Computed values

an isolated neutral Mg–Cd atom pair (lowest electronic state found, relative to the separate atoms) was studied in scalar-relativistic ωB97M-V (remark: not checked against measurements), where its interaction energy (0.2 Å apart) equals 10392.1 eV, its interaction energy (0.25 Å apart) equals 6384.1 eV, its interaction energy (0.3 Å apart) equals 4208.9 eV, its interaction energy (0.35 Å apart) equals 2938.1 eV, its interaction energy (0.4 Å apart) equals 2101.2 eV and its interaction energy (0.45 Å apart) equals 1513.8 eV.